Q: What does HSEsol give for bismuth selenobromide (BiSeBr) in P3m1, No. 156?
A: The onset of strong absorption (10 per μm) is 2.731 eV, the reflectance at 589 nm is 29.94 %, the refractive index at 589 nm is 3.412, the extinction coefficient at 589 nm is 0.123, the refractive index at 193 nm is 0.603 and the extinction coefficient at 193 nm is 1.935.

Task: estimate the GGA-PBEsol result for niobium tungsten iridium oxide (Nb2WIrO8) in Imm2, No. 44.
Answer: density of states within about 0.4 eV of the Fermi level 0.393 states/eV per atom

Task: estimate the AM05 result for Ge2HgS2Te in P-3m1 (at 1.5 GPa).
Answer: calculated band gap 0.00 eV

Q: What does HSE06 hybrid DFT give for vacancy-ordered double perovskite Rb2SeBr6 (at a pressure of 4 GPa)?
A: The volume is 28.4 Å³/atom.

Q: What does GGA-PBEsol give for TiAu2 intermetallic in I4/mmm, No. 139 (ε_biax = +0.75% in the (110) plane)?
A: The lattice constant a is 3.428 Å, the lattice constant c is 8.563 Å, the density is 14.59 g/cm³, the mean distance to the nearest neighbour is 2.790 Å, the shortest distance from Ti to its first shell of neighbours is 2.790 Å and the longest distance from Ti to its first shell of neighbours is 2.874 Å.
When unstrained TiAu2 (I4/mmm) is measured, a = 3.419 Å.

Task: estimate the HSE06 hybrid DFT result for NbW2Al intermetallic in P4/mmm, No. 123 (67% unlike-species pairs, P4/mmm ordering) (remark: doubtful: it includes the strain energy of another functional's geometry).
Answer: energy relative to the I4/mmm order -90.46 meV/atom

Task: estimate the r2SCAN meta-GGA result for MnTaMoIr intermetallic in F-43m, No. 216 (remark: doubtful).
Answer: magnetic moment 0.76 μB/atom

Q: What does PET-OMat-S (machine-learned potential) give for tantalum nitride (Ta8N) in P4_2/mnm, No. 136?
A: The formation energy is -0.30 eV/atom.

Task: estimate the GGA-PBEsol result for V2NbGa2 intermetallic in P4/mbm, No. 127.
Answer: lowest optical phonon at the zone centre (negative if imaginary) 86.72 cm⁻¹

Task: estimate the PET-OMat-S (machine-learned potential) result for Sc2MnCo3 intermetallic in P-3m1, No. 164.
Answer: elastic constant C44 57.64 GPa, Poisson's ratio (Hill average) 0.291, longitudinal speed of sound in a polycrystal 5.605 km/s, transverse speed of sound in a polycrystal 3.045 km/s and elastic Debye temperature 419.8 K

Q: What does r2SCAN-L give for BeZrIrAl in P42/mmc (remark: doubtful: it includes the strain energy of another functional's geometry)?
A: The energy relative to the F-43m order is 128.1 meV/atom.

Q: What does r2SCAN meta-GGA give for molybdenum sesquioxide (Mo2O3) in R-3c, No. 167 (uniaxial strain ε = +2% along [11-20])?
A: The density of states within about 0.2 eV of the Fermi level is 0.143 states/eV per atom, the energy relative to the unstrained cell is 3.790 meV/atom and the uniaxial stress, positive in tension is 5.909 GPa.